Computed values

HSE06 on r²SCAN geometries run on a-InGaZnO4 obtained at a quenching rate of 270 K ps⁻¹, O atom (bonded to 1 In and 2 Ga; 3.19 Å from the defect) at an O vacancy (charge 0; the missing O was bonded to 2 In and 1 Ga; nearest metals Ga at 1.6 Å, In at 1.7 Å, In at 2.5 Å, In at 3.5 Å and In at 3.5 Å) (remark: such values missed their lab check; a learned potential made the glass) finished: ¹⁷O C_Q = 6.36 MHz